Computed values

| compound | space group | case | functional | remark | result |
|---|---|---|---|---|---|
| HCl adsorbed on Si-terminated Mo3Si(110) precovered with 11.8 N per nm² | - | 1.35 nm² cell | rev-vdW-DF2 | the surface itself rearranges; the layer rearranges into a lower form than its reference; an adsorbed state may be short-lived; may include a further rebuilding of the surface | net atoms-in-molecules (AIM) charge of the adsorbate -0.06 e; ΔΦ_ads 0.22 eV; highest harmonic wavenumber of the adsorbate 2493 cm^-1 |
| a 3-atom Fe cluster on monolayer h-BN | - | lowest heaped or upright form | r2SCAN+rVV10 | - | smallest Fe-Fe separation within the cluster 2.21 Å; minimum distance to surface N atoms 2.29 Å; Bader charge transfer from the cluster to the support (positive when the cluster loses electrons) 0.12 e; net Hirshfeld spin moment of the cluster 9.9 μB; cluster–substrate binding energy excluding the relaxation of the detached cluster (positive = bound) 0.77 eV |
| one Zn adatom at the triangular-microfaceted B step of the Au(111) surface | - | - | transition-state theory on RPBE with r2SCAN+rVV10's prefactor | the same calculation in r2SCAN+rVV10 missed its lab check on barriers; only a scale, as the barrier is under 3 kT | single-path hop rate of a step-attached adatom along the step foot at 25 °C 1.7e+11 s⁻¹; single-path hop rate of a step-attached adatom along the step foot at 100 °C 2.8e+11 s⁻¹; single-path hop rate of a step-attached adatom along the step foot at 250 °C 4.9e+11 s⁻¹; single-path hop rate of a step-attached adatom along the step foot at 400 °C 6.6e+11 s⁻¹ |
| a-InGaZnO (In:Ga:Zn = 2:1:3) | - | O atom (neighbours Zn at 1.98 Å (which has 3 O), In at 2.09 Å (5 O), In at 2.18 Å (6 O), In at 2.18 Å (4 O); 2.59 Å from the defect) at an O vacancy holding one H (charge +1; as H on metal; the missing O was bonded to 2 In and 2 Zn; nearest metals Zn at 1.8 Å, In at 2.0 Å, In at 2.5 Å, Zn at 2.7 Å and In at 3.5 Å) | HSE06 ΔSCF on r2SCAN geometries | not checked against measurements; a learned potential made the glass; without the cell's charged background, about 0.2 eV higher per unit of positive charge | core-electron binding energy shift ΔCEBE of O 1s from the O mean in the defect-free film 0.11 eV |
| wurtzite-type AlN(0001) layer contacted on both sides by grounded TiC(110) electrodes | - | t = 8 cation layers, B1 TiC strain-matched to the film, single-domain state | r2SCAN+rVV10 | not checked against measurements; an electrode reconstructed; an interface reacted | electric field across the film thickness (negative when opposing the polarisation) -2.4 MV/cm |
| α-Al₂O₃(0001), hydroxylated, 15.3 bridging OH groups/nm² | - | reaction O-H* + (O)2Al(OiPr)* → (O)3Al* + iPrOH (later ligand exchange; following O-H* + AlMe2(OiPr) → O-AlMe(OiPr)* + CH4 and then O-H* + O-AlMe(OiPr)* → (O)2Al(OiPr)* + CH4; the grafted Al is bonded to two O and one OH of the surface), A = 1.37 nm² per surface cell | HSE06-D3(BJ)//r2SCAN+rVV10 | r2SCAN+rVV10 missed its lab check on barriers | Ea 0.74 eV; reverse activation barrier measured from the adsorbed final state 0.31 eV; overall barrier height, largest energy difference between any state and a later, higher one, counting desorption 1.81 eV |
| am-In₂O₃ | - | O atom (neighbours In at 2.09 Å (which has 6 O), In at 2.12 Å (6 O), In at 2.16 Å (6 O), In at 2.26 Å (6 O)), defect-free, melt-quenched sample 6, broadened by 1 eV, energy scale aligned to the experimental peak of ZnO | LAK with a full core hole on r2SCAN geometries | not checked against measurements; a learned potential made the glass | O K-edge XANES peak height (absolute cross section, peak 1 of 2) 0.98 Mb; peak absorption cross section at the oxygen K edge (2nd peak out of 2) 0.84 Mb |
| bond scission of adsorbed CNH that gives CN* and H* on platinum (111) | - | - | r2SCAN+rVV10//rev-vdW-DF2 | not checked against measurements | energy of reaction with all species adsorbed separately 0.36 eV |
| CH₃O adsorbates on η2-CuAl(001) with Al/Cu termination, b < c < a axis convention | - | in-plane cell area 1.23 nm² | optB88-vdW//rev-vdW-DF2 | not checked against measurements; the surface itself rearranges; may be far too high, as forms that rebuild the surface were set aside | ΔEf per adsorbate at θ = 8.9 nm⁻² (ref. CH₄(g), H₂O(g), H₂(g)) -0.31 eV; ΔEf per adsorbate at θ = 9.7 nm⁻² (ref. CH₄(g), H₂O(g), H₂(g)) -0.15 eV |
| cubic AuAl₂ | No. 225 | Arᵢ, preferred site, Ar(g) reference state | PBEsol on rescaled r2SCAN geometries | not checked against measurements | solution energy without ZPE correction 5.74 eV; solution energy including r2SCAN zero-point energy 5.78 eV |
| Hf on Zr's site in amorphous ZrB2 | - | mean over sites | DFT (r2SCAN) | not checked against measurements; a learned potential made the glass | substitutional formation energy referenced to bulk Hf and bulk Zr 0.09 eV |
| amorphous In-Zn-O with In:Zn = 1:3 | - | In atom (with a share of the trapped electrons; neighbours O at 2.13, 2.16 and 2.18 Å; nearest metal Zn at 2.53 Å; 2.2 Å from the defect) at an O vacancy holding one H (charge -1; as H on metal; the missing O was bonded to 2 In and 2 Zn; nearest metals Zn at 2.1 Å, In at 2.2 Å, In at 2.3 Å, Zn at 2.8 Å and Zn at 3.0 Å) | DFT (r2SCAN) | such values missed their lab check, which had only other elements; a learned potential made the glass; it may ionize in a larger cell; metals trap two of the electrons, and in HSE06 such forms are almost never as stable as charge +1 | ¹¹⁵In C_Q -398 MHz; EFG asymmetry parameter η 0.42 |
| gas-phase abstraction from Nb(CH₃)₃Cl₂ by atomic hydrogen to form Nb(CH₂)(CH₃)₂Cl₂ and H₂ | - | - | PBE0-D3(BJ)//ωB97X-D3(BJ) | the same calculation in ωB97M-V missed its lab check on transition metals' reaction enthalpies; a species has a lower, rearranged form | molar reaction enthalpy ΔrH at T = 298 K -24.2 kJ mol⁻¹ |
| amorphous In-Ga oxide (In:Ga = 3:1) | - | O atom (bonded to 4 In; 2.80 Å from the defect) at an O vacancy holding two H (charge 0; as two H on metals; the missing O was bonded to 4 In; nearest metals In at 2.2 Å, In at 2.2 Å, In at 2.2 Å, In at 2.4 Å and In at 3.7 Å) | HSE06 on r2SCAN geometries | such values missed their lab check; a learned potential made the glass | NQCC C_Q for ¹⁷O -2.47 MHz |
| initially bare monoclinic HfO2(-111), then modified (added HBr: 10.7 per nm²) | - | recoil ejection of H3O from the surface, kick along the outward normal to the group H3O as a whole, which has no covalent bonds to the surface and whose O lies 1.57 Å below the highest atom, 1.31 nm² cell at 0 K, one trajectory after a recoil of 6.125 eV | r2SCAN molecular dynamics | - | ΔPE at 6.71 fs 0.28 eV; ΔPE at 13.71 fs 0.72 eV; ΔPE at 20.67 fs 0.79 eV; ΔPE at 27.59 fs 0.81 eV; ΔPE at 34.38 fs 1.05 eV; ΔPE at 42.41 fs 1.67 eV |
| HCO adsorbed on (110)-oriented, Al/Co-terminated CoAl after prior adsorption of 3.3 Al(CH₃) per nm² | - | in-plane cell area 0.91 nm² | RPBE//rev-vdW-DF2 | the same calculation in rev-vdW-DF2 missed its lab check on clean surfaces | formation energy referenced to gas-phase CH₄, H₂O and H₂ 1.64 eV; adsorption energy relative to that on the clean surface (positive = destabilized) 0.04 eV |